compound & space group & system & method & result \\
\hline
Sr₃As₄ & Fdd2 & in the Sr₃P₄ lattice & DFT (r2SCAN) & calculated minimum vertical band gap 0.980 eV \\
WSTe & Cm & under uniaxial strain of -0.8% in the [100] direction & DFT (LDA) & directionally averaged hole effective mass (harmonic mean) 0.987 m₀ \\
YScBN₃ & P3m1 & - & DFT-PBEsol & formation enthalpy -0.73 eV/atom \\
cubic PbTiO3 & Pm-3m & - & revTPSS & directionally averaged hole effective mass (harmonic mean) 0.406 m₀ \\
GaY₂BN₄ & P3m1 & - & PET-OMAD-S (machine-learned potential) & lowest q = 0 optical phonon frequency ν_opt (minus sign if imaginary) -312.4 cm^-1 \\
Li₂CrTe₂ & P4̄m2 & - & DFT-PBE & volume 26.4 Å3/atom \\
ScGa2AlO6 & R3 & R3 order with 50% unlike pairs & SevenNet-l3i5 (machine-learned potential) & formation enthalpy -2.51 eV/atom \\
InGaAlN₃ & Cm & - & PET-OMat-S+D3(BJ) (machine-learned potential) & Debye temperature from elastic constants 560.0 K \\
Pt2Al3 & P-3m1 & - & PET-OMat-S (machine-learned potential) & lowest q = 0 optical phonon frequency ν_opt (minus sign if imaginary) 105.5 cm^-1 \\
Hf₂TiMoC₄ & C2/m & - & DFT (r2SCAN) & a 10.52 Å; cell parameter along the b axis 3.170 Å; c-axis length 5.490 Å; mass per unit volume 10.11 g/cm^3; mean nearest-neighbour distance 2.219 Å; β angle of the conventional unit cell 100.1 ° \\
Cs₂FeCdC₆N₆ & Fm3̄m & - & DFT-PBE & formation enthalpy -0.18 eV/atom \\
gallium telluride (GaTe) & - & atomically thin sheet, in the GaSe lattice & DFT (LDA) & VBM depth below vacuum 4.54 eV \\
perovskite cesium cadmium fluoride & - & - & DFT (LDA) & static dielectric constant ε0 9.7 \\
HfSnO4 & R-3m & - & optB86b-vdW & directionally averaged hole effective mass (harmonic mean) 1.125 m₀ \\
CrOsO₆ & P4/mbm & - & DFT (r2SCAN) & mass per unit volume 5.906 g/cm^3; mean nearest-neighbour distance 1.829 Å; a 5.091 Å; c-axis length 7.337 Å; Os-site bond length averaged over the 6 nearest neighbours 1.850 Å \\
GeO2 & C2/c & +1.6% biaxial strain in the (001) plane, other dimensions held & PET-OMat-S (machine-learned potential) & elastic strain energy 2.064 meV atom⁻¹; half-trace of the in-plane stress tensor (compression negative) 1.211 GPa \\